DFT results

defect chalcopyrite ZnIn₂Se₄; HSE06 hybrid DFT; magnetization M: 0.00 μB/atom
FeThI₄Br₂ [C2/m]; r2SCAN+U; magnetization M: 0.00 μB/atom
SrRhH₇ [C2]; r2SCAN meta-GGA; volume per atom: 9.6 Å³ per atom
α-VO(SO₄); r2SCAN+U; mass per unit volume: 3.50 g/cm³; energy above the convex hull of competing phases: 19 meV per atom; vs observed: density 3.36 g/cm³ (α, powder, X-ray density)
Na₂CdSe₂ [P2₁/m]; r2SCAN+rVV10; volume per atom: 25.2 Å³ per atom
Cs₃AuSe₂ [R-3c]; r2SCAN+rVV10; enthalpy of formation: -1.12 eV per atom
Ca₆Lu₃Ir [P6₃/mmc]; r2SCAN meta-GGA; maximum on-site magnetic moment: 0.17 μ_B; magnetic polarization J: 0.06 T; spin polarization ratio at the Fermi energy (absolute value): 28 %; E(lowest non-FM order) − E(FM): 21 meV per magnetic atom
RaThF₆ [R-3c]; r2SCAN+rVV10; enthalpy of formation: -4.29 eV per atom
Sc₃Hf₃CoGa₂ [P-62m]; GGA-PBE; magnetization M: 0.00 μB/atom
YMn₆GaGe₅ [P-6m2], transition: Néel; r2SCAN disordered spins; mean-field Néel temperature T_N from disordered spin configurations: 654 K
Fe₃O₂Br₅ [C2/m]; r2SCAN+U+rVV10; mass per unit volume: 3.61 g/cm³
CsRbNa₂O₂ [P4/nmm]; HSE06 hybrid DFT; theoretical band gap: 3.49 eV
Li₆TmIr₂ [P-3m1]; GGA-PBE; mass per unit volume: 6.55 g/cm³; energy above the convex hull of competing phases: 95 meV per atom; N(E_F): 0.23 per eV per atom
LiLuOF₂ [Pbcm]; GGA-PBEsol; volume per atom: 11.5 Å³ per atom
LaBi [Fm-3m]; GGA-PBE; mass per unit volume: 7.82 g/cm³; energy above the convex hull of competing phases: -199 meV per atom; cohesive energy: 4.45 eV per atom; N(E_F): 0.13 per eV per atom
Pb₂ZnF₆ [Aea2]; HSE06 hybrid DFT; enthalpy of formation: -2.42 eV per atom